DFT results

Q: What does r²SCAN+rVV10 give for monoclinic VS₃ [P2₁/m, monoclinic]?
A: The energy above the convex hull is 23 meV/atom, the crystal binding energy relative to isolated atoms is 4.33 eV atom⁻¹ and the ρ_calc is 3.43 g/cc.

Q: What does r²SCAN + spin-orbit coupling give for hole-type charge carriers in orthorhombic BaCaZnTe₃ [Cmcm, orthorhombic]?
A: The thermopower at room temperature for a doping level of 1e+18 cm⁻³ is 418 μV K⁻¹, the thermopower at room temperature for a doping level of 1e+19 cm⁻³ is 234 μV K⁻¹, the thermopower at room temperature for a doping level of 1e+20 cm⁻³ is 112 μV K⁻¹ and the thermopower at room temperature for a doping level of 1e+21 cm⁻³ is 31 μV K⁻¹.

Task: estimate the r²SCAN result for cubic BaZr₃O₄F₆ [Fm3̄m, cubic].
Answer: mean on-site force constant Φ_ii of Ba 120 N/m, mean on-site force constant Φ_ii of Zr 367 N/m, mean on-site force constant Φ_ii of O 237 N/m and mean on-site force constant Φ_ii of F 104 N/m

Q: What does r²SCAN+U give for NiFe2(PO4)2 [P21/c]?
A: The computed electronic band gap is 2.77 eV.

Q: What does r²SCAN and r²SCAN+rVV10 give for orthorhombic ZrP₂S₆ [Fdd2, orthorhombic] (remark: signs depend on the cell's orientation)?
A: The bare electronic contribution to r23 is 3.32 pm/V, the bare electronic contribution to r33 is -1.83 pm/V, the bare electronic contribution to r42 is 2.72 pm/V, the bare electronic contribution to r13 is 0.30 pm/V and the bare electronic contribution to r51 is 0.20 pm/V.

Q: What does HSE06 + spin-orbit coupling give for conduction-band electrons in orthorhombic HgCdTe₂ [Pmn2₁, orthorhombic]?
A: The thermopower at 600 K for a doping level of 1e+18 cm⁻³ is -215 μV K⁻¹ and the thermopower at 600 K for a doping level of 1e+19 cm⁻³ is -84 μV K⁻¹.

Q: What does r²SCAN give for tetragonal LaRu₂Ge₂ [I4/mmm, tetragonal]?
A: The SC transition temperature (mu star = 0.10) is 0.00 K and the SC transition temperature (mu star = 0.16) is 0.00 K.

Task: estimate the r²SCAN and r²SCAN+rVV10 result for orthorhombic HSO₃F [P2₁2₁2₁, orthorhombic].
Answer: highest polar longitudinal optical phonon frequency 3104 cm^-1

Task: estimate the r²SCAN+rVV10 result for tetragonal GeS₂ [P4₂/nmc, tetragonal].
Answer: pressure coefficient of the highest-frequency mode 3.7 cm-1/GPa, mode gamma of the highest-energy phonon 0.21, smallest Gruneisen parameter of phonon modes at 50 cm-1 and above -0.4 and B_0 26 GPa
In the lab, GeS2 (amorphous) shows a bulk modulus of 13.5 GPa.

Q: What does HSE06 + spin-orbit coupling give for hole-type charge carriers in trigonal SrCa₂As₂ [P3̄m1, trigonal]?
A: The thermopower at room temperature for a doping level of 1e+18 cm⁻³ is 497 μV K⁻¹, the thermopower at room temperature for a doping level of 1e+19 cm⁻³ is 302 μV K⁻¹, the thermopower at room temperature for a doping level of 1e+20 cm⁻³ is 128 μV K⁻¹ and the thermopower at room temperature for a doping level of 1e+21 cm⁻³ is 42 μV K⁻¹.

Task: estimate the HSE06 + spin-orbit coupling result for orthorhombic SrNbO₂N [Ima2, orthorhombic].
Answer: thermopower S (undoped, a direction, 900 K) -61 μV K⁻¹, undoped thermopower at 900 K with ∇T along b -563 μV K⁻¹ and thermopower S (undoped, c direction, 900 K) -691 μV K⁻¹

Task: estimate the r²SCAN+rVV10 result for hexagonal K₆InTe₄Cl [P6₃mc, hexagonal] (at 300 kelvin).
Answer: κ_lat 0.38 W/(m K), lattice contribution to thermal conductivity in the isotopically pure limit 0.38 W/(m K), κ_ph with boundary scattering for 100 nm grains 0.33 W/(m K), lattice contribution to the thermal diffusivity 0.34 mm²/s, constant-volume heat capacity 1.11 MJ/(m³ K) and heat-capacity-weighted anharmonic linewidth (% of frequency) 5.9

Q: What does r²SCAN + spin-orbit coupling give for orthorhombic HgCd₃O₄ [Pmn2₁, orthorhombic] (remark: The undoped crystal's own electrons and holes change the coefficient by 10 μV/K or more up to 10²⁰ per cm³ at 300 K, up to 10²⁰ at 600 K and up to 10²¹ at 900 K, and the second set's often at heavier doping and lower temperature too. Those values, of which some even have their sign reversed, hang on the gap, and on giving electrons and holes the same relaxation time. r2SCAN usually makes a gap too narrow. HSE06 gives these bands a gap of 0.56 eV)?
A: The intrinsic carrier concentration at room temperature is 6e+18 cm^-3, the intrinsic carrier concentration at 600 K is 2.1e+19 cm^-3 and the intrinsic carrier concentration at 900 K is 4.4e+19 cm^-3.

Task: estimate the r²SCAN + spin-orbit coupling result for holes in Y2Ti2O7 [C2/m].
Answer: thermopower at room temperature for a doping level of 1e+18 cm⁻³ 627 μV K⁻¹, thermopower at room temperature for a doping level of 1e+19 cm⁻³ 430 μV K⁻¹, thermopower at room temperature for a doping level of 1e+20 cm⁻³ 242 μV K⁻¹ and thermopower at room temperature for a doping level of 1e+21 cm⁻³ 120 μV K⁻¹

Task: estimate the HSE06 + spin-orbit coupling result for CdSnAsP [Cc].
Answer: σ/τ at zero doping and T = 600 K 0.0019 ×10¹⁸ per Ω m s and σ/τ at zero doping and T = 900 K 0.042 ×10¹⁸ per Ω m s

Q: What does r²SCAN give for SrZnAs2O7 [P21/c] (at 300 K)?
A: The κ_lat is 2.1 W/(m K), the lattice contribution to thermal conductivity in the isotopically pure limit is 2.1 W/(m K), the κ_ph with boundary scattering for 100 nm grains is 1.7 W/(m K), the lattice contribution to the thermal diffusivity is 0.95 mm²/s, the constant-volume heat capacity is 2.24 MJ/(m³ K) and the heat-capacity-weighted anharmonic linewidth (% of frequency) is 2.5.